Calculated properties

| compound | space group | functional | ΔE(VB1–VB2) [eV] |
|---|---|---|---|
| La2CdO2S2 | P42/nmc | r2SCAN | 0.00 |
| C15H12BrNO | P21 | r2SCAN+rVV10 | 0.00 |
| hexagonal BeLa₃SbS₇ | P6₃, hexagonal | r2SCAN | 0.66 |
| chalcopyrite lithium gallium ditelluride | I4̄2d, tetragonal | r2SCAN+rVV10 | 0.13 |
| monoclinic AcP₂O₆Cl | C2/c, monoclinic | r2SCAN | 0.01 |
| tetragonal TlAu₂P | I4̄2d, tetragonal | r2SCAN+rVV10 | 0.06 |
| triclinic (C₈H₁₄N₂)Cl₂ | P1̄, triclinic | r2SCAN+rVV10 | 0.23 |
| tetragonal TbNaO₂ | I4₁/amd, tetragonal | r2SCAN | 0.00 |
| Cs2P3 | Fmmm | r2SCAN+rVV10 | 0.55 |
| FrZn4P3 | P4/mmm | r2SCAN | 0.00 |
| triclinic C₂₀H₃₀N₈O₈ | P1̄, triclinic | r2SCAN+rVV10 | 0.38 |
| orthorhombic Ba₃ZnB₅O₁₀(PO₄) (BZBP) | Pmn2₁, orthorhombic | r2SCAN | 0.00 |
| monoclinic Ca₂SrBa₃Te₆ | C2/m, monoclinic | r2SCAN+rVV10 | 0.00 |
| monoclinic CaTiSiO₅ (calcium titanosilicate) | C2/c, monoclinic | r2SCAN | 0.02 |
| C11H11BrS3Si | P-1 | r2SCAN+rVV10 | 0.00 |
| triclinic C₁₆H₁₁ClO₂ | P1̄, triclinic | r2SCAN+rVV10 | 0.15 |
| triclinic C₁₀H₈N₂S | P1̄, triclinic | r2SCAN+rVV10 | 0.16 |
| trigonal LuK₃Sb₂O₆ | P3̄m1, trigonal | r2SCAN | 0.67 |
| monoclinic AgCe₂Na₃Se₆ | C2/m, monoclinic | r2SCAN+rVV10 | 0.00 |
| BaPdS2 | Cmcm | r2SCAN+rVV10 | 0.36 |
| triclinic C₆H₈N₂O₆ | P1̄, triclinic | r2SCAN+rVV10 | 0.00 |
| Cu2S | P43212 | r2SCAN | 0.00 |
| cubic IrTlCs₂F₆ | Fm3̄m, cubic | r2SCAN | 0.00 |
| orthorhombic InPO₄ (indium orthophosphate) | Pnma, orthorhombic | r2SCAN | 0.00 |
| trigonal TiRbCsBr₆ | P312, trigonal | r2SCAN+rVV10 | 0.00 |
| tetragonal ReNaF₈ | P4/nmm, tetragonal | r2SCAN | 0.06 |
| monoclinic AlLi₄SbO₆ | C2, monoclinic | r2SCAN | 0.10 |
| monoclinic Li₆NClF₂ | C2/m, monoclinic | r2SCAN | 0.06 |
| BS2F3 | C2/c | r2SCAN+rVV10 | 0.01 |
| rhombohedral TiAg₃Y₃Se₈ | R3̄m, rhombohedral | r2SCAN+rVV10 | 0.00 |
| monoclinic Cu₂CsIBrCl | P2₁/m, monoclinic | r2SCAN+rVV10 | 0.15 |
| orthorhombic AuAg₂PS₄ | Fmm2, orthorhombic | r2SCAN | 0.19 |